Computed values

According to r²SCAN, rhombohedral Sc8CSe3S3 (R-3m) has a volume of 19.4 Å³ per atom.